Calculated properties

compound, case, theory, remark, result
"thermal ALD of Ni2Si on Ni-terminated δ-Ni2Si(100) (axes b < a < c) from Ni(dmap)2, then SiH3Cl", "doses: 10 Pa for 2 s then 100 Pa for 10 s, with 5 s purges, dmap: 1-dimethylamino-2-propoxide", a mean-field microkinetic model on rev-vdW-DF2 (worse than guessing on published processes), "this model missed its lab check; growth from the precursor alone may be false; the model has no sink for the precursor's carbon, so any that stays limits growth; some by-products' volatility is assumed; saturation is unsure, as dense layers rebuild the surface; no growth of Ni2Si, with solid SiO2 favoured; that may be false, as this functional puts deposition too far uphill; not yet steady", net Ni gain per ALD cycle at a substrate temperature of 200 °C 0.00 atoms/nm²; net Si gain per ALD cycle at a substrate temperature of 200 °C 0.034 atoms/nm²
bare Ru(0001), "dicarbonyl(cyclopentadienyl)(ethyl)ruthenium adsorbed on a full inhibitor layer of aniline (bound by aniline → C6H6N* + ½ H2; 1.9 per nm²), 1.57 nm² cell, gas at 10 Pa", transition-state theory on optB88-vdW//r2SCAN+rVV10, not checked against measurements; with estimated vibrations, "lg θeq for molecular adsorption at 250 °C, with no reactions considered -1.6"